Simulation summary

r2SCAN+rVV10 gives CrWN2 in Pmm2, #25 (biaxially strained by +0.8% in the (001) plane) a density of states within about 0.2 eV of the Fermi energy of 0.653 states/eV per atom and an avg. Fermi velocity v_F of 3.247 10⁵ m/s.
mBEEF gives Ba2PtNiO6 in R-3, #148 (keeping the Sr2PtNiO6 lattice) a density of states within about 0.2 eV of the Fermi energy of 0.954 states/eV per atom, a spin polarisation near the Fermi level of 11.28 % and a maximum site-projected spin moment of 1.336 μ_B.
LDA+U+SOC gives LaRhGa in P-62m, #189 a density of states within about 0.2 eV of the Fermi energy of 0.819 states/eV per atom.
DFT-r2SCAN predicts that Ni4InGa5 in Cm, #8 has a density of states within about 0.2 eV of the Fermi energy of 0.259 states/eV per atom.
PBEsol+SOC gives Ni4Pd3 in I4/mmm, #139 a density of states within about 0.2 eV of the Fermi energy of 1.513 states/eV per atom, a maximum site-projected spin moment of 0.724 μ_B and a maximum on-site orbital magnetic moment (absolute value) of 0.061 μ_B.
vdW-DF-cx gives B19 MoRh in Pmma (-1.2% uniaxial strain along [100]) a density of states within about 0.2 eV of the Fermi energy of 0.815 states/eV per atom and an avg. Fermi velocity v_F of 4.914 10⁵ m/s.
DFT-r2SCAN predicts that PdAgSn6 in R-3, #148 has a density of states within about 0.2 eV of the Fermi energy of 0.434 states/eV per atom.
DFT-PBEsol gives V6C3P in R3, #146 a density of states within about 0.2 eV of the Fermi energy of 0.788 states/eV per atom.
DFT-r2SCAN predicts that Y2Ni3SnGe4 in P-4m2, #115 has a density of states within about 0.2 eV of the Fermi energy of 0.300 states/eV per atom.
DFT (LDA) predicts that CuZr in Cm, #8 has a density of states within about 0.2 eV of the Fermi energy of 1.002 states/eV per atom.
rVV10 gives NbMo2Te6 in C2/m, #12 a density of states within about 0.2 eV of the Fermi energy of 0.383 states/eV per atom.
SOGGA predicts that Ca2Rh3Zn in R-3m, #166 (+1% uniaxial deformation along [0001]) has a density of states within about 0.2 eV of the Fermi energy of 0.943 states/eV per atom, an E(ε) − E(0) of 0.894 meV atom⁻¹ and a uniaxial normal stress (compression negative) of 1.639 GPa.
WC gives InGaAl2Sb4 in P222, #16 a density of states within about 0.2 eV of the Fermi energy of 0.383 states/eV per atom.
vdW-DF-C09 gives Fe7Ni in Cmmm (+3.6% biaxial strain in the (001) plane, other dimensions held) a density of states within about 0.2 eV of the Fermi energy of 1.022 states/eV per atom, a spin polarisation near the Fermi level of 7.59 % and a maximum site-projected spin moment of 2.513 μ_B.
DFT-HSE06 gives TaPtNi2Al4 in R3m, #160 a density of states within about 0.2 eV of the Fermi energy of 0.217 states/eV per atom.
DFT-r2SCAN predicts that Sr2Pt6Si in C2/m, #12 (+3% uniaxial deformation along [100]) has a density of states within about 0.2 eV of the Fermi energy of 0.301 states/eV per atom, an E(ε) − E(0) of 7.723 meV atom⁻¹ and a uniaxial normal stress (compression negative) of 4.388 GPa.
DFT-PBEsol predicts that Mo3Au5 in Pmm2 (on the lattice of Mo3Pd5) has a density of states within about 0.2 eV of the Fermi energy of 0.612 states/eV per atom.
DFT-r2SCAN gives Fe2Co3Pt4 in C2/m, #12 a density of states within about 0.2 eV of the Fermi energy of 0.521 states/eV per atom, a spin polarisation near the Fermi level of -53.52 % and a maximum site-projected spin moment of 3.327 μ_B.
DFT-r2SCAN predicts that NiRuF6 in P312, #149 has a density of states within about 0.2 eV of the Fermi energy of 0.622 states/eV per atom, a spin polarisation near the Fermi level of -100 % and a maximum site-projected spin moment of 1.770 μ_B.
r2SCAN+D3(BJ) gives TiCu5 in F-43m, #216 (+0.5% uniaxial deformation along [110]) a density of states within about 0.2 eV of the Fermi energy of 0.665 states/eV per atom, an E(ε) − E(0) of 0.189 meV atom⁻¹ and a uniaxial normal stress (compression negative) of 0.995 GPa.
DFT-PBEsol gives Rh7Sn3 in C2/m, #12 (at 6 GPa) a density of states within about 0.2 eV of the Fermi energy of 0.622 states/eV per atom.
revTPSS gives Sc4RuAg3 in P4/mmm, #123 a density of states within about 0.2 eV of the Fermi energy of 0.762 states/eV per atom.
DFT (LDA) predicts that Co5CuAl4 in P4/mmm has a density of states within about 0.2 eV of the Fermi energy of 0.741 states/eV per atom.
DFT-PBEsol gives Mo2Au in I4/mmm, #139 (keeping the Ta2Au lattice) a density of states within about 0.2 eV of the Fermi energy of 1.033 states/eV per atom and an avg. Fermi velocity v_F of 3.881 10⁵ m/s.